Computed values

Crystal	Symmetry	System	Method	Remark	Result
bixbyite indium(III) oxide	-	C substitutional on In (CIn), carbon shifted to an interstitial-like position next to the vacated C2 indium site, +1 charged defects at 1×10²⁰ per cm³, scattering by free carriers omitted	r2SCAN + T-matrix and Boltzmann transport	this method missed its lab check on dopants that give free carriers; the defect's scattering is probably a little low; rough, as an atom is too loosely held to be harmonic	mean phonon-defect scattering rate (0.5 THz) 0.25 ns⁻¹; mean phonon-defect scattering rate (1 THz) 4.1 ns⁻¹; mean phonon-defect scattering rate (1.5 THz) 24 ns⁻¹; mean phonon-defect scattering rate (2 THz) 87 ns⁻¹; mean phonon-defect scattering rate (3 THz) 150 ns⁻¹; mean phonon-defect scattering rate (4 THz) 140 ns⁻¹
zinc-blende ZnSe	F-43m, no. 216	substitutional B on the Zn site, 1×10²⁰ cm⁻³ of defects in the +1 charge state, neglecting phonon-carrier scattering	PBEsol (partly with r2SCAN force constants) + T-matrix and Boltzmann transport	the same calculation in r2SCAN missed its lab check on dopants that give free carriers; the defect's scattering is probably a little low	mean phonon-defect scattering rate (0.5 THz) 0.041 ns⁻¹; mean phonon-defect scattering rate (1 THz) 0.99 ns⁻¹; mean phonon-defect scattering rate (1.5 THz) 10 ns⁻¹; mean phonon-defect scattering rate (2 THz) 38 ns⁻¹; mean phonon-defect scattering rate (3 THz) 100 ns⁻¹
C	Fd-3m	interstitial B, neutral, 1 unpaired electron, 1e20 defects/cm³	r2SCAN + T-matrix and Boltzmann transport	this method missed its lab check; leaves out scattering by the defect's spin or reorientation	mean phonon-defect scattering rate (4 THz) 0.64 ns⁻¹; mean phonon-defect scattering rate (6 THz) 4.3 ns⁻¹; mean phonon-defect scattering rate (8 THz) 25 ns⁻¹; mean phonon-defect scattering rate (12 THz) 170 ns⁻¹; mean phonon-defect scattering rate (16 THz) 170 ns⁻¹; mean phonon-defect scattering rate (24 THz) 120 ns⁻¹
B4 zinc(II) oxide	-	C substitutional on O (CO), 1×10^20 uncharged defects per cm³, each with 2 unpaired electrons	PBEsol (partly with r2SCAN force constants) + T-matrix and Boltzmann transport	the same calculation in r2SCAN missed its lab check; leaves out scattering by the defect's spin or reorientation; the change in the bonds probably reaches beyond the atoms calculated; from a small supercell, whose images affect the defect strongly	mean phonon-defect scattering rate (1.5 THz) 4.4 ns⁻¹; mean phonon-defect scattering rate (2 THz) 14 ns⁻¹; mean phonon-defect scattering rate (3 THz) 24 ns⁻¹; mean phonon-defect scattering rate (4 THz) 18 ns⁻¹
monoclinic hafnia	-	Ti substitutional on Hf (TiHf), neutral, defect concentration 1 × 10²⁰ cm⁻³	HSE06 (partly with r2SCAN force constants) + T-matrix and Boltzmann transport	the same calculation in r2SCAN missed its lab check; the host's anharmonic force constants fit less well than usual	mean phonon-defect scattering rate (1.5 THz) 1.3 ns⁻¹; mean phonon-defect scattering rate (2 THz) 3.9 ns⁻¹; mean phonon-defect scattering rate (3 THz) 16 ns⁻¹; mean phonon-defect scattering rate (4 THz) 32 ns⁻¹; mean phonon-defect scattering rate (6 THz) 51 ns⁻¹; mean phonon-defect scattering rate (8 THz) 86 ns⁻¹
3C-silicon carbide	-	Ni interstitial (Ni_i), neutral, defect concentration 1 × 10²⁰ cm⁻³	PBEsol (partly with r2SCAN force constants) + T-matrix and Boltzmann transport	the same calculation in r2SCAN missed its lab check	mean phonon-defect scattering rate (2 THz) 0.58 ns⁻¹; mean phonon-defect scattering rate (3 THz) 5.3 ns⁻¹; mean phonon-defect scattering rate (4 THz) 58 ns⁻¹; mean phonon-defect scattering rate (6 THz) 130 ns⁻¹; mean phonon-defect scattering rate (8 THz) 73 ns⁻¹; mean phonon-defect scattering rate (12 THz) 38 ns⁻¹
α-Ga2O3	R-3c	As on Ga's site, neutral, 1e20 defects/cm³	PBEsol (partly with r2SCAN force constants) + T-matrix and Boltzmann transport	the same calculation in r2SCAN missed its lab check	mean phonon-defect scattering rate (1.5 THz) 1.0 ns⁻¹; mean phonon-defect scattering rate (2 THz) 3.7 ns⁻¹; mean phonon-defect scattering rate (3 THz) 52 ns⁻¹; mean phonon-defect scattering rate (4 THz) 66 ns⁻¹; mean phonon-defect scattering rate (6 THz) 23 ns⁻¹; mean phonon-defect scattering rate (8 THz) 65 ns⁻¹
diamond-cubic Ge	Fd-3m	Al on Ge's site, charge -1, no free-carrier scattering, 1e20 defects/cm³	PBEsol (partly with r2SCAN force constants) + T-matrix and Boltzmann transport	the same calculation in r2SCAN missed its lab check on dopants that give free carriers; the host's gap nearly or wholly closes in this functional	mean phonon-defect scattering rate (0.5 THz) 0.016 ns⁻¹; mean phonon-defect scattering rate (1 THz) 0.29 ns⁻¹; mean phonon-defect scattering rate (1.5 THz) 2.7 ns⁻¹; mean phonon-defect scattering rate (2 THz) 19 ns⁻¹; mean phonon-defect scattering rate (3 THz) 17 ns⁻¹; mean phonon-defect scattering rate (4 THz) 5.3 ns⁻¹
magnesia	Fm-3m	Rh substitutional on Mg (RhMg), charge state +1, free-carrier scattering neglected, defect concentration 1 × 10²⁰ cm⁻³	HSE06 (partly with r2SCAN force constants) + T-matrix and Boltzmann transport	the same calculation in r2SCAN missed its lab check on dopants that give free carriers; the defect's scattering is probably a little low	mean phonon-defect scattering rate (2 THz) 0.98 ns⁻¹; mean phonon-defect scattering rate (3 THz) 5.3 ns⁻¹; mean phonon-defect scattering rate (4 THz) 21 ns⁻¹; mean phonon-defect scattering rate (6 THz) 120 ns⁻¹; mean phonon-defect scattering rate (8 THz) 63 ns⁻¹; mean phonon-defect scattering rate (12 THz) 97 ns⁻¹
wurtzite aluminum nitride	-	Ce substitutional on Al (CeAl), charge state +1, free-carrier scattering neglected, defect concentration 1 × 10²⁰ cm⁻³	r2SCAN + T-matrix and Boltzmann transport	this method missed its lab check on dopants that give free carriers; the defect's scattering is probably a little low	mean phonon-defect scattering rate (2 THz) 25 ns⁻¹; mean phonon-defect scattering rate (3 THz) 560 ns⁻¹; mean phonon-defect scattering rate (4 THz) 97 ns⁻¹; mean phonon-defect scattering rate (6 THz) 76 ns⁻¹; mean phonon-defect scattering rate (8 THz) 110 ns⁻¹; mean phonon-defect scattering rate (12 THz) 94 ns⁻¹
monoclinic zirconium dioxide	P2_1/c	Sb substitutional on Zr (SbZr), charge state +1, free-carrier scattering neglected, defect concentration 1 × 10²⁰ cm⁻³	r2SCAN + T-matrix and Boltzmann transport	this method missed its lab check on dopants that give free carriers; the defect's scattering is probably a little low; the host's anharmonic force constants fit less well than usual	mean phonon-defect scattering rate (1.5 THz) 13 ns⁻¹; mean phonon-defect scattering rate (2 THz) 110 ns⁻¹; mean phonon-defect scattering rate (3 THz) 50 ns⁻¹; mean phonon-defect scattering rate (4 THz) 52 ns⁻¹; mean phonon-defect scattering rate (6 THz) 62 ns⁻¹; mean phonon-defect scattering rate (8 THz) 85 ns⁻¹
ZnInGaO4	R3m	Zr on Zn's site, ordered model, charge +2, no free-carrier scattering, 1e20 defects/cm³	HSE06 (partly with r2SCAN force constants) + T-matrix and Boltzmann transport	the same calculation in r2SCAN missed its lab check on dopants that give free carriers; the defect's scattering is probably a little low; the real, disordered material conducts heat much less well	mean phonon-defect scattering rate (0.5 THz) 0.015 ns⁻¹; mean phonon-defect scattering rate (1 THz) 0.22 ns⁻¹; mean phonon-defect scattering rate (1.5 THz) 1.3 ns⁻¹; mean phonon-defect scattering rate (2 THz) 6.9 ns⁻¹; mean phonon-defect scattering rate (3 THz) 50 ns⁻¹; mean phonon-defect scattering rate (4 THz) 29 ns⁻¹
zinc-blende boron phosphide	F-43m	As interstitial (As_i), charge state -1, free-carrier scattering neglected, defect concentration 1 × 10²⁰ cm⁻³	r2SCAN + T-matrix and Boltzmann transport	this method missed its lab check on dopants that give free carriers	mean phonon-defect scattering rate (1.5 THz) 0.36 ns⁻¹; mean phonon-defect scattering rate (2 THz) 1.4 ns⁻¹; mean phonon-defect scattering rate (3 THz) 14 ns⁻¹; mean phonon-defect scattering rate (4 THz) 290 ns⁻¹; mean phonon-defect scattering rate (6 THz) 170 ns⁻¹; mean phonon-defect scattering rate (8 THz) 160 ns⁻¹
zinc-blende indium(III) arsenide	F-43m	O substitutional on As (OAs), charge state +1, free-carrier scattering neglected, defect concentration 1 × 10²⁰ cm⁻³	HSE06 (partly with r2SCAN force constants) + T-matrix and Boltzmann transport	the same calculation in r2SCAN missed its lab check on dopants that give free carriers; the defect's scattering is probably a little low	mean phonon-defect scattering rate (0.5 THz) 0.83 ns⁻¹; mean phonon-defect scattering rate (1 THz) 82 ns⁻¹; mean phonon-defect scattering rate (1.5 THz) 42 ns⁻¹; mean phonon-defect scattering rate (2 THz) 73 ns⁻¹
zinc-blende GaSb	F-43m	B on Ga's site, neutral, 1e20 defects/cm³	r2SCAN + T-matrix and Boltzmann transport	this method missed its lab check	mean phonon-defect scattering rate (0.5 THz) 0.037 ns⁻¹; mean phonon-defect scattering rate (1 THz) 0.87 ns⁻¹; mean phonon-defect scattering rate (1.5 THz) 15 ns⁻¹; mean phonon-defect scattering rate (2 THz) 59 ns⁻¹; mean phonon-defect scattering rate (3 THz) 33 ns⁻¹
bromellite (beryllia)	-	B substitutional on Be (BBe), charge state +1, free-carrier scattering neglected, defect concentration 1 × 10²⁰ cm⁻³	r2SCAN + T-matrix and Boltzmann transport	this method missed its lab check on dopants that give free carriers; the defect's scattering is probably a little low	mean phonon-defect scattering rate (3 THz) 0.035 ns⁻¹; mean phonon-defect scattering rate (4 THz) 0.15 ns⁻¹; mean phonon-defect scattering rate (6 THz) 1.2 ns⁻¹; mean phonon-defect scattering rate (8 THz) 5.3 ns⁻¹; mean phonon-defect scattering rate (12 THz) 42 ns⁻¹; mean phonon-defect scattering rate (16 THz) 100 ns⁻¹
zinc-blende GeSi	-	Ca substitutional on Si (CaSi), ordered structure, neutral charge state, off-center Ca, defect concentration 1×10²⁰ cm⁻³	HSE06 (partly with r2SCAN force constants) + T-matrix and Boltzmann transport	the same calculation in r2SCAN missed its lab check; rough, as its electronic state depends on the k-points; the real, disordered material conducts heat much less well; rough, as it relaxed to another structure than r2SCAN's; that move may be an artifact of one k-point; rough, as its distortion may be an artifact of one k-point	mean phonon-defect scattering rate (0.5 THz) 0.25 ns⁻¹; mean phonon-defect scattering rate (1 THz) 5.8 ns⁻¹; mean phonon-defect scattering rate (1.5 THz) 120 ns⁻¹; mean phonon-defect scattering rate (2 THz) 220 ns⁻¹; mean phonon-defect scattering rate (3 THz) 170 ns⁻¹; mean phonon-defect scattering rate (4 THz) 130 ns⁻¹
rutile stannic oxide	P4_2/mnm	Sb substitutional on Sn (SbSn), charge state +1, free-carrier scattering neglected, defect concentration 1 × 10²⁰ cm⁻³	r2SCAN + T-matrix and Boltzmann transport	this method missed its lab check on dopants that give free carriers; the defect's scattering is probably a little low	mean phonon-defect scattering rate (1.5 THz) 0.054 ns⁻¹; mean phonon-defect scattering rate (2 THz) 0.20 ns⁻¹; mean phonon-defect scattering rate (3 THz) 2.6 ns⁻¹; mean phonon-defect scattering rate (4 THz) 7.4 ns⁻¹; mean phonon-defect scattering rate (6 THz) 18 ns⁻¹; mean phonon-defect scattering rate (8 THz) 48 ns⁻¹
cubic indium(III) phosphide	F-43m	Se substitutional on P (SeP), charge state +1, free-carrier scattering neglected, defect concentration 1 × 10²⁰ cm⁻³	PBEsol (partly with r2SCAN force constants) + T-matrix and Boltzmann transport	the same calculation in r2SCAN missed its lab check on dopants that give free carriers; the defect's scattering is probably a little low	mean phonon-defect scattering rate (0.5 THz) 0.018 ns⁻¹; mean phonon-defect scattering rate (1 THz) 0.67 ns⁻¹; mean phonon-defect scattering rate (1.5 THz) 17 ns⁻¹; mean phonon-defect scattering rate (2 THz) 19 ns⁻¹; mean phonon-defect scattering rate (3 THz) 3.7 ns⁻¹
sapphire (aluminum oxide)	-	Li interstitial (Li_i), charge state +1, free-carrier scattering neglected, defect concentration 1 × 10²⁰ cm⁻³	HSE06 (partly with r2SCAN force constants) + T-matrix and Boltzmann transport	the same calculation in r2SCAN missed its lab check on dopants that give free carriers; the defect's scattering is probably a little low	mean phonon-defect scattering rate (2 THz) 0.10 ns⁻¹; mean phonon-defect scattering rate (3 THz) 0.51 ns⁻¹; mean phonon-defect scattering rate (4 THz) 1.7 ns⁻¹; mean phonon-defect scattering rate (6 THz) 16 ns⁻¹; mean phonon-defect scattering rate (8 THz) 70 ns⁻¹; mean phonon-defect scattering rate (12 THz) 110 ns⁻¹
cubic BAs	F-43m	Al on B's site, neutral, 1e20 defects/cm³	PBEsol (partly with r2SCAN force constants) + T-matrix and Boltzmann transport	the same calculation in r2SCAN missed its lab check	mean phonon-defect scattering rate (1.5 THz) 0.21 ns⁻¹; mean phonon-defect scattering rate (2 THz) 0.76 ns⁻¹; mean phonon-defect scattering rate (3 THz) 8.7 ns⁻¹; mean phonon-defect scattering rate (4 THz) 120 ns⁻¹; mean phonon-defect scattering rate (6 THz) 51 ns⁻¹; mean phonon-defect scattering rate (8 THz) 26 ns⁻¹
β-Si3N4	P63/m	In on Si's site, charge -3, In relaxed off the site, like an interstitial beside a vacancy, no free-carrier scattering, 1e20 defects/cm³	PBEsol (partly with r2SCAN force constants) + T-matrix and Boltzmann transport	the same calculation in r2SCAN missed its lab check on dopants that give free carriers; the defect's scattering is probably a little low; this method makes the pure crystal's conductivity far too high	mean phonon-defect scattering rate (2 THz) 7.8 ns⁻¹; mean phonon-defect scattering rate (3 THz) 180 ns⁻¹; mean phonon-defect scattering rate (4 THz) 85 ns⁻¹; mean phonon-defect scattering rate (6 THz) 180 ns⁻¹; mean phonon-defect scattering rate (8 THz) 240 ns⁻¹; mean phonon-defect scattering rate (12 THz) 210 ns⁻¹
cubic gallium(III) phosphide	-	La substitutional on Ga (LaGa), neutral, defect concentration 1 × 10²⁰ cm⁻³	r2SCAN + T-matrix and Boltzmann transport	this method missed its lab check; rough, as an atom is too loosely held to be harmonic	mean phonon-defect scattering rate (0.5 THz) 0.33 ns⁻¹; mean phonon-defect scattering rate (1 THz) 360 ns⁻¹; mean phonon-defect scattering rate (1.5 THz) 24 ns⁻¹; mean phonon-defect scattering rate (2 THz) 38 ns⁻¹; mean phonon-defect scattering rate (3 THz) 79 ns⁻¹
diamond cubic silicon	-	silicon monovacancy (V_Si), charge state +2, free-carrier scattering neglected, defect concentration 1 × 10²⁰ cm⁻³	r2SCAN + T-matrix and Boltzmann transport	this method missed its lab check on dopants that give free carriers; the change in the bonds probably reaches beyond the atoms calculated; a lower structure may have been missed; this charge state may not be the stable one; rough, as an atom is too loosely held to be harmonic; sensitive to a small gap between the defect's levels	mean phonon-defect scattering rate (1 THz) 1.3 ns⁻¹; mean phonon-defect scattering rate (1.5 THz) 10 ns⁻¹; mean phonon-defect scattering rate (2 THz) 140 ns⁻¹; mean phonon-defect scattering rate (3 THz) 150 ns⁻¹; mean phonon-defect scattering rate (4 THz) 170 ns⁻¹; mean phonon-defect scattering rate (6 THz) 150 ns⁻¹
c-boron nitride	-	As substitutional on B (AsB), q = +1, S = 1/2, n_def = 1 × 10²⁰ cm⁻³, no scattering by free electrons or holes	PBEsol (partly with r2SCAN force constants) + T-matrix and Boltzmann transport	the same calculation in r2SCAN missed its lab check on dopants that give free carriers; the defect's scattering is probably a little low; leaves out scattering by the defect's spin or reorientation; from a small supercell, whose images affect the defect strongly	mean phonon-defect scattering rate (3 THz) 1.1 ns⁻¹; mean phonon-defect scattering rate (4 THz) 4.5 ns⁻¹; mean phonon-defect scattering rate (6 THz) 89 ns⁻¹; mean phonon-defect scattering rate (8 THz) 520 ns⁻¹; mean phonon-defect scattering rate (12 THz) 110 ns⁻¹; mean phonon-defect scattering rate (16 THz) 130 ns⁻¹